Computed values

Crystal & Symmetry & Method & Single-crystal elastic constant C44 [GPa] & Hill-averaged Poisson ratio & Empirically estimated Vickers hardness [GPa] & Polycrystalline longitudinal sound velocity [km s⁻¹] & Polycrystalline shear wave velocity [km s⁻¹] & Elastic-constant Debye temperature T$_D$ [K] \\
\hline
ordered Sn$_{0.25}$Ge$_{0.375}$Si$_{0.375}$ & P3m1, No. 156 & PET-OMAD-S (machine-learned potential) & 23.92 & 0.294 & 4.528 & 4.721 & 2.550 & 292.6 \\